At the SevenNet-0 (machine-learned potential) level, In2Ga2AlAs5 (R3m) shows an incompressibility of 51 GPa.
At the MACE-MPA-0 (machine-learned potential) level, CGe6Si7 (Cm, no. 8) shows an incompressibility of 72 GPa.
According to PET-MAD-S 1.6 (machine-learned potential), Al2As2In3Sb3 (R3m, no. 160) has an incompressibility of 50 GPa.
According to DFT (PBEsol), HgTe (F-43m, no. 216) has an incompressibility of 42 GPa. In the lab, HgTe (F-43m) shows a bulk modulus of 43 GPa (zincblende).
According to Stillinger-Weber (force field), Cd4Se3Te3Zn2 (Cm, no. 8) has an incompressibility of 55 GPa.
At the r2SCAN meta-GGA level, Ge3Si4Sn (P-43m, no. 215) shows an incompressibility of 78 GPa.
According to PET-MAD-S 1.6 (machine-learned potential), In2Al3Sb5 (Imm2) has an incompressibility of 47 GPa.
At the MACE-MPA-0 (machine-learned potential) level, Co2Ni2Ru (R-3m, no. 166) shows an incompressibility of 220 GPa.